Formula  Symmetry  Case  Functional  Remark  Result
ScAlTa$_{2}$O$_{8}$  Imm2  -  DFT-r2SCAN  -  wavenumber of the lowest-lying optical phonon at the Brillouin zone centre (negative if imaginary) 89.22 cm-1; lattice thermal conductivity at 300 K, averaged over x, y and z 8.650 W/m·K; direction-averaged lattice contribution to the thermal conductivity at 300 K with every element isotopically pure 8.652 W/m·K
YLuCuO$_{2}$  I4mm  -  DFT-r2SCAN  -  wavenumber of the lowest-lying optical phonon at the Brillouin zone centre (negative if imaginary) 65.69 cm-1
Ag$_{5}$Al  P4/mmm  +1.5% uniaxial strain along [100]  DFT-PBEsol  -  wavenumber of the lowest-lying optical phonon at the Brillouin zone centre (negative if imaginary) 60.72 cm-1
Ta2Cu  P21/m  -  DFT-r2SCAN  -  wavenumber of the lowest-lying optical phonon at the Brillouin zone centre (negative if imaginary) 65.84 cm-1
zinc blende Si$_{0.5}$Ge$_{0.5}$  -  +0.75% uniaxial strain along [110]  GFN1-xTB (tight binding)  -  wavenumber of the lowest-lying optical phonon at the Brillouin zone centre (negative if imaginary) 328.1 cm-1
quaternary Heusler CrFeCoGe  F$\bar{4}$3m  -  DFT-PBEsol  -  wavenumber of the lowest-lying optical phonon at the Brillouin zone centre (negative if imaginary) 231.5 cm-1
W2Ti2CuAl3  P4mm  -  PET-MAD-S 1.6 (machine-learned potential)  -  wavenumber of the lowest-lying optical phonon at the Brillouin zone centre (negative if imaginary) 105.4 cm-1
Ga$_{2}$Al$_{2}$N$_{3}$As  P3m1  -  DFT-PBEsol  -  wavenumber of the lowest-lying optical phonon at the Brillouin zone centre (negative if imaginary) 46.94 cm-1
MgCd$_{5}$Te$_{6}$  P3m1  -  DFT-r2SCAN  -  wavenumber of the lowest-lying optical phonon at the Brillouin zone centre (negative if imaginary) 18.62 cm-1; lattice thermal conductivity at 300 K, averaged over x, y and z 4.467 W/m·K; phonon thermal conductivity κ$_{ph}$ in the plane normal to c at 300 K 4.860 W/m·K; direction-averaged lattice contribution to the thermal conductivity at 300 K with every element isotopically pure 4.545 W/m·K
Ag$_{3}$LuBr$_{6}$  R3  -  DFT-r2SCAN  -  wavenumber of the lowest-lying optical phonon at the Brillouin zone centre (negative if imaginary) 32.71 cm-1; mean high-frequency relative permittivity 4.209; n$_{∞}$ (orientational average) 2.052; birefringence n$_{∥}$ − n$_{⊥}$ relative to the optic axis -0.004
KMg$_{4}$P$_{3}$  R$\bar{3}$m  -  PET-MAD-S 1.6 (machine-learned potential)  -  wavenumber of the lowest-lying optical phonon at the Brillouin zone centre (negative if imaginary) 94.38 cm-1
COTe  R3m  -  HSE06+D3  -  wavenumber of the lowest-lying optical phonon at the Brillouin zone centre (negative if imaginary) 69.10 cm-1
In$_{4}$N$_{2}$PAs  I$\bar{4}$2m  -  optB88-vdW  -  wavenumber of the lowest-lying optical phonon at the Brillouin zone centre (negative if imaginary) 72.45 cm-1
ZnCuAl  Ama2  -  PET-MAD-S 1.6 (machine-learned potential)  doubtful: it relaxed to a cell whose proportions differ from the given one's by over 8%  wavenumber of the lowest-lying optical phonon at the Brillouin zone centre (negative if imaginary) 106.9 cm-1
Zr$_{5}$Co  P4/mmm  -  DFT-PBEsol  -  wavenumber of the lowest-lying optical phonon at the Brillouin zone centre (negative if imaginary) 58.93 cm-1
Sc$_{6}$RuP$_{2}$  P$\bar{6}$2m  -  DFT-PBEsol  -  wavenumber of the lowest-lying optical phonon at the Brillouin zone centre (negative if imaginary) 63.79 cm-1
ordered AlP$_{0.4}$As$_{0.6}$  I$\bar{4}$m2  at 6 GPa  r2SCAN+D4  -  wavenumber of the lowest-lying optical phonon at the Brillouin zone centre (negative if imaginary) 78.46 cm-1; mean high-frequency relative permittivity 7.706; n$_{∞}$ (orientational average) 2.776
InSn$_{3}$  I4/mmm  -  DFT-HSE06  -  wavenumber of the lowest-lying optical phonon at the Brillouin zone centre (negative if imaginary) 43.55 cm-1
BeAu$_{2}$I$_{3}$Br  Cm  -  DFT-PBEsol  -  wavenumber of the lowest-lying optical phonon at the Brillouin zone centre (negative if imaginary) 16.54 cm-1
ordered Ta$_{0.5}$Nb$_{0.5}$WC  Pm  -  SevenNet-0 (machine-learned potential)  -  wavenumber of the lowest-lying optical phonon at the Brillouin zone centre (negative if imaginary) 102.9 cm-1
Ga3B2As5  I-4m2  -  DFT-r2SCAN  -  wavenumber of the lowest-lying optical phonon at the Brillouin zone centre (negative if imaginary) 66.40 cm-1; lattice thermal conductivity at 300 K, averaged over x, y and z 26.74 W/m·K; phonon thermal conductivity κ$_{ph}$ in the plane normal to c at 300 K 31.51 W/m·K; direction-averaged lattice contribution to the thermal conductivity at 300 K with every element isotopically pure 27.74 W/m·K
Cs$_{2}$CaH$_{2}$F$_{2}$  I4/mmm  -  BEEF-vdW  -  wavenumber of the lowest-lying optical phonon at the Brillouin zone centre (negative if imaginary) 47.97 cm-1
CoSi$_{2}$  I4/mcm  -  DFT-PBEsol  -  wavenumber of the lowest-lying optical phonon at the Brillouin zone centre (negative if imaginary) 175.3 cm-1
Y$_{2}$PtPd  Fm$\bar{3}$m  -  vdW-DF3-opt2  -  wavenumber of the lowest-lying optical phonon at the Brillouin zone centre (negative if imaginary) 64.28 cm-1